Computed values

Calculations on O_i⁰ in WZrC2 [#166] (supercell size: 28 atoms, reference: pure elements) with GGA-PBEsol yield an E_f of 1.82 eV.
With r²SCAN, we obtain for Va_Cd⁰ (next to 4 S) in Cd4S3Se [#25] (supercell size: 32 atoms, reference: pure elements) an E_f of 4.53 eV.
Calculations on Va_S⁰ (next to 1 Hf and 2 Ti) in a sheet of TiZrHf2S8 (supercell size: 36 atoms, reference: pure elements) with GGA-PBEsol yield an E_f of 1.95 eV.
With revTPSS, we obtain for Va_S⁰ (site 2 of 2) in Cd5S2SeTe2 [#8] (supercell size: 30 atoms, reference: pure elements) (remark: doubtful: it includes the strain energy of another functional's geometry) an E_f of 2.52 eV.